Simulation summary

| Crystal | Space group | Case | Method | Remark | Result |
|---|---|---|---|---|---|
| gaseous GeMe3(SiCl3) | - | - | PBE0-D3(BJ) | - | permanent electric dipole moment 3.01 D; E_HOMO -7.80 eV; calculated HOMO–LUMO gap 7.40 eV; ZPE 305.7 kJ/mol; S⦵(298 K) 491 J/(mol K); strongest IR band position (harmonic) 569 1/cm |
| TaN | Fm-3m | randomly placed Al atoms on Ta sites, 2.9 per 100 lattice sites, or 6% of the Ta sites | DFT (PBEsol) | the perfect host distorts too | density of states at the Fermi level 0.30 states/(eV atom) |
| F adatom on a freestanding 1T-phase ZrS2 monolayer | - | - | rev-vdW-DF2 | the same atoms are lower as another defect; such values missed their lab check | E(1-/1+) - E_VBM -0.11 eV; E_CBM - E(1-/1+) 1.25 eV; (+1/-1) transition level referenced to vacuum -6.70 eV |
| N loss from TiNF3* to give TiF3* and N* on N/Ti-terminated TiN(100) | - | - | harmonic transition-state theory on RPBE//rev-vdW-DF2 | the saddle has no imaginary mode on a rigid slab | log10 of the rate constant of the forward reaction in s⁻¹ at 200 °C -13.7; log10 of the rate constant of the forward reaction in s⁻¹ at 300 °C -8.8; log10 of the rate constant of the forward reaction in s⁻¹ at 400 °C -5.3; log10(k_rev/s⁻¹) at 300 °C, per site at unit coverages 13.1 |
| polar Pca2₁ Hf0.5Zr0.5O2 with cation-site fractions of 6.25% Ca and 6.25% W | - | zero pressure, single Hf14Zr14Ca2W2O64 SQS realization, uniform (no nucleation or domain walls) switching through the tetragonal phase | r2SCAN+rVV10 | - | average displacement of the anions with respect to the cations 0.561 angstrom; average dynamical charge per anion along the switching path -1.97 e |
| hafnium orthosilicate (HfSiO4) | I41/amd, No. 141 | point defect Sn_Hf, charge -2, atom: Si with 4 O at 1.60 to 1.64 Å, 3.0 Å from the defect | HSE06 ΔSCF on r2SCAN geometries | such values missed their lab check; the frozen core may make Si's shifts 10 to 20% too large | Si 2p XPS chemical shift relative to the defect-free host -0.90 eV |
| unsupported 8-cation-layer slab model of the (0001) surface of α-Al2O3 (corundum, R-3c) | - | Miller indices referred to a 4.8 × 4.8 × 13.0 Å cell, 1 HCl adsorbed per 20 Å² surface cell on each side | r2SCAN+rVV10 | not checked against measurements | (d_1,2 − d_bulk)/d_bulk for cation planes numbered from the surface (mean over both sides of the slab) -7.6 %; (d_2,3 − d_bulk)/d_bulk for cation planes numbered from the surface (mean over both sides of the slab) 2.4 %; (d_3,4 − d_bulk)/d_bulk for cation planes numbered from the surface (mean over both sides of the slab) -0.1 %; (d_4,5 − d_bulk)/d_bulk for cation planes numbered from the surface (mean over both sides of the slab) -0.1 % |
| O vacancy near the SiO2/4H-SiC(11-20) interface | - | within a-SiO2, 4.0 Å beyond interface 2, first shell of 2 Si | hybrid DFT (HSE06) | one site in one model | net spin polarization N↑ − N↓ in charge state +1 1 μB; nearest Si–Si spacing across the vacancy for q = +1 4.11 angstrom; peak single-atom spin from Hirshfeld population analysis, on Si, in the +1 charge state 0.67 μB |
| gaseous CF2CCl | - | - | ωB97M-V//ωB97X-D3(BJ) | not checked against measurements; a ground state's spin is unsure | adiabatic ionization energy 9.30 eV |
| the reaction SiH2Cl2* → SiHCl2* + H* on Si-terminated TiSi(210) (axes b < c < a) | - | - | rev-vdW-DF2 | not checked against measurements | Δ_rE for separately adsorbed species -0.18 eV |
| amorphous 4:1:1 indium-gallium-zinc oxide | - | O atom (bonded to 3 In at 2.07 to 2.11 Å), pristine, quenched model 1 | HSE06 on r2SCAN geometries | such values missed their lab check; a learned potential made the glass | electric quadrupole coupling constant C_Q of the O-17 nucleus 5.41 MHz |
| antiparallel bilayer of H-WTe2 on H-MoTe2 in AbA CbC stacking | - | stacking written from the bottom layer up, anion sites capitalized, lattice mismatch fully accommodated by strain | optB86b-vdW | not checked against measurements; sensitive to the choice of valence shells | ΔE relative to AbA BaB stacking 45.53 meV per unit cell; interlayer spacing d (between the facing atomic planes) 3.623 angstrom |
| vacant O site near the boundary between non-crystalline Al2O3 and non-crystalline In3GaZn2O8 | - | interface 1, depth 5.4 Å into a-In3GaZn2O8, CN(In) = 3, CN(Zn) = 1 | hybrid DFT (HSE06) | one site in one model; one charge is only metastable; the glass itself may hold the carrier; a nearby site is lower; a lower state of another sort isn't counted; not converged with the cell's size; a lower structure may be missing; this method missed its lab check | E_t − E_v (+2/0), a-In3GaZn2O8 2.39 eV; thermodynamic transition level (+2/0), energy below the conduction band minimum of amorphous In3GaZn2O8 -0.13 eV; E_t − E_v (+2/0), a-Al2O3 2.26 eV; thermodynamic transition level (+2/0), energy below the conduction band minimum of amorphous Al2O3 3.18 eV |
| cleavage of the Ge–Si bond by aqueous OH⁻ in the GeH3-SiH3 cluster model of SiGe | - | extra explicit H2O: 3, etchant: 1 mol/L, pathway: direct, no adduct | ωB97M-V/SMD//B3LYP-D4 | this method missed its lab check; the change with temperature is unreliable; ωB97M-V's barriers for Ge and SiGe are far above those from measured etch rates | overall free-energy barrier ΔG‡ (80 °C, largest climb from the reactants or any earlier minimum) 121.4 kJ/mol; log10 of the pseudo-first-order Eyring rate constant per bond in s⁻¹ at 80 °C and 1 mol/L etchant -5.1 |
| gas-phase reaction InCl3(PMe3) → InCl3 + PMe3 | - | - | PBE0-D3(BJ) | - | In-P bond length to the leaving ligand in the reactant 2.584 angstrom; cumulative Wiberg-Mayer bond order of the leaving ligand to the remaining fragment 0.61; compliance-based force constant of the bond that breaks 100 N/m; sum of Bader atomic charges over the leaving ligand in the reactant 0.33 e; ΔE_elec for dissociation into unrelaxed fragments 201 kJ/mol |
| monoclinic zirconium dioxide | P21/c, No. 14 | point defect V_Zr, μ_tot(q = -3) = 1 μB, μ_tot(q = -4) = 0 μB | HSE06 + one-dimensional multiphonon theory | one charge is never the lowest (negative U); the carrier changes its orbital on the way; the host also self-traps holes; from an extrapolated curve; near or past the s-wave limit, so it only shows fast capture; such values missed their lab check badly, and real capture can be far faster | direct multiphonon hole capture cross-section at 300 K, charge state -4 7.1e-14 cm²; direct multiphonon hole capture cross-section at 150 K, charge state -4 1.3e-13 cm²; direct multiphonon hole capture cross-section at 450 K, charge state -4 5e-14 cm²; C_p (300 K, direct multiphonon capture, defect charge q = -4 before capture) 4.6e-07 cm³/s; local Arrhenius activation energy of the cross-section for capturing a hole at charge -4, near 300 K -0.02 eV |
| O-deficient site (V_O) with added F close to the a-HfO2/a-InGa3Zn2O8 interface | - | 2.0 Å deep in a-HfO2, measured from interface 1 | HISS | one site in one model; shallow levels aren't counted | lowest-formation-energy charge state across the whole amorphous InGa3Zn2O8 band gap 1 e |
| F_O in amorphous In-Ga-Zn-O (In:Ga:Zn = 2:3:1) | - | - | hybrid DFT (HSE06) | a learned potential made the glass; not checked against measurements | SD over sites of the energy of incorporation from ½F2 into an existing oxygen vacancy (charge 0 before, +1 after, Fermi level at the conduction band edge) 0.48 eV; SD over sites of the energy of incorporation from ½F2 into an existing oxygen vacancy (charge +2 before, +1 after, Fermi level at the conduction band edge) 0.49 eV |
| Hf0.5Zr0.5O2:Ce (Pca2₁, Ce on 6.25% of cation sites) | - | (001)-oriented film at +2% epitaxial strain, biaxial, one Hf15Zr15Ce2O64 special quasirandom structure, uniform switching through the Pbcm phase, oxygen ions passing through the cation planes | HSE06 on r2SCAN+rVV10 geometries | not checked against measurements | transition-state energy for polarization switching, relative to the initial polar state 192.8 meV per formula unit |
| pristine Ru(0001) | - | reaction SiMe3(NEt2) → C7H18NSi* + H* (by C-H scission; SiMe3(NEt2) = (diethylamino)trimethylsilane), in-plane cell area 1.01 nm², pressure of the gas 10 Pa | transition-state theory on rev-vdW-DF2//r2SCAN+rVV10 | this method missed its lab check on sticking probabilities; assumes that the H is carried off | log10 of the net turnover frequency in s⁻¹ at 150 °C, neglecting competing reactions 4.3; log10 of the net turnover frequency in s⁻¹ at 250 °C, neglecting competing reactions 3.6; log10 of the net turnover frequency in s⁻¹ at 350 °C, neglecting competing reactions 2.6; log10 of the net turnover frequency in s⁻¹ at 450 °C, neglecting competing reactions 1.9 |
| Al(N(CH3)2)Br adsorbed on Al-terminated Al3Ta(110) | - | - | RPBE//rev-vdW-DF2 | the same calculation in rev-vdW-DF2 missed its lab check | reaction energy of formation from solid aluminum and the gases HBr, CH4, NH3 and H2 0.16 eV |
| densified non-crystalline SiO2 | - | one N2 molecule, diffusion bottleneck of a single cell, in an Si8O8 ring, centered 1.95 Å from the closest atom of the guest-free glass, closest contact d(N–O) = 2.39 Å | PBE0-D3(BJ) on r2SCAN+rVV10 geometries | not checked against measurements; the glass is a bond-switching model | overall permeation barrier along the optimal minimum-energy path (MEP) through the glass, referenced to the isolated gas species 1.33 eV; percolation barrier for diffusion through the glass, measured from the deepest site 1.57 eV |
| 4H-SiC (P63mc) with As on 2.78% of the C sites (1.3×10²¹ cm⁻³) | - | periodic array of neutral dopants, site beside 4 Si (hexagonal), at the undoped r2SCAN lattice, site symmetry 3m, no spin-orbit coupling | LAK on r2SCAN geometries | not checked against measurements; another form is close in energy, and other methods may prefer it | ΔE of the lowest split CBM level (doped minus undoped) -0.213 eV; spectral weight (split conduction band edge, lowest level) 81 %; doping-induced shift of the second-lowest level of the split conduction band edge -0.007 eV; CB-edge spectral weight in the 2nd-lowest split level 14 % |
| amorphous 1:3:6 indium-gallium-zinc oxide | - | O atom (neighbours Ga at 1.86 Å (which has 4 O), Zn at 1.95 Å (4 O), Zn at 2.06 Å (4 O), Zn at 2.25 Å (5 O); 2.39 Å from the defect) at interstitial H (charge 0; as H on metal; nearest metals Zn at 1.8 Å, Ga at 2.8 Å, Zn at 2.9 Å, Zn at 3.0 Å and Zn at 3.2 Å) | HSE06 on r2SCAN geometries | a learned potential made the glass; the structure isn't a minimum in HSE06; this form is never the stable one in HSE06 | local s spin magnetization inside the PAW sphere 0.002 electrons; α minus β p-electron population in the atom's PAW sphere 0.048 electrons |
| gaseous bis(trimethylsilyl)selenium (Se(SiMe3)2) | - | Se atom (bonded to 2 Si), isolated gas-phase molecule | HSE06 ΔSCF on r2SCAN+rVV10 geometries | its lab check passed, but lacked some of these elements; its calibration, in a metal, may not carry over | vacuum-referenced Se 3d5/2 core-level binding energy calibrated against one experimental peak 59.90 eV |
| cubic indium(III) oxide | - | point defect F_i | DD-RSH-CAM | - | d_min(F–In), q = +1 2.24 angstrom; d_min(F–In), q = 0 2.12 angstrom; d_min(F–In), q = -1 2.22 angstrom |
| amorphous InGaZnO4 of low density (5.24 g/cm³) | - | O atom (bonded to 3 In; to 3 In and 1 Zn without the defect; 1.99 Å from the defect) at interstitial H (charge -1; as a hydroxyl; nearest metals Zn at 2.5 Å, Ga at 2.5 Å, In at 2.6 Å, In at 2.7 Å and Zn at 3.0 Å) | HSE06 on r2SCAN geometries | such values missed their lab check; a learned potential made the glass; metals trap two of the electrons, and in HSE06 such forms are almost never as stable as charge +1; includes a lasting rearrangement of the glass | electric quadrupole coupling constant C_Q of the O-17 nucleus 3.13 MHz |
| fluorosilicate glass (SiOF) with 7% F (modelled as Si36F8O68) | - | one Kr atom, at one cell's lowest site, centred 2.99 Å from the nearest atom of the undisturbed glass, closest contact Kr to F 3.12 Å | PBE0-D3(BJ) on r2SCAN+rVV10 geometries | not checked against measurements; the glass is a bond-switching model | gas insertion energy E_ins (w.r.t. the free gas, negative for binding) -0.23 eV |
| bare Mo(110) | - | reaction [C6H5N]H* + InMe3 → [C6H5N]InMe2* + CH4 (InMe3 = trimethylindium) at a full inhibitor layer of aniline (bound by aniline → C6H6N* + ½ H2; 2.6 per nm²), 1.54 nm² cell | r2SCAN+rVV10 | not checked against measurements | transition-state level, with the zero of energy at the separated reactants 0.61 eV; activation barrier relative to the adsorbed state 1.42 eV; reaction energy to the adsorbed products, relative to the separated reactants -1.00 eV; energy of the separated products relative to the separated reactants -0.81 eV |
| isolated neutral V–Fe atom pair | - | lowest state found, positive when the dipole vector (− to +) points toward Fe | scalar-relativistic r2SCAN | - | dipole moment with the atoms 1.1 Å apart -0.94 D; dipole moment with the atoms 1.2 Å apart -1.21 D; dipole moment with the atoms 1.3 Å apart -1.32 D; dipole moment with the atoms 1.4 Å apart -1.21 D; dipole moment with the atoms 1.5 Å apart -1.23 D; dipole moment with the atoms 1.6 Å apart -1.37 D |
| the reaction Cu(CH3C(O)CHC(CH2)O)(P(CH3)3)* → Cu(P(CH3)3)* + CH3C(O)CHC(CH2)O* on Al-terminated θ-CuAl2(001) | - | - | harmonic transition-state theory on optB88-vdW//rev-vdW-DF2 | the same calculation in rev-vdW-DF2 missed its lab check on barriers; no saddle was found on the path; a reactant or product has no intact minimum | log10(k_rev/s⁻¹) at 300 °C, per site at unit coverages 3.6 |
| gaseous Se(NH2)⁺ | - | cation of: amidoselenium | ωB97M-V//ωB97X-D3(BJ) | spin-contaminated | lowest-energy spin multiplicity 1 |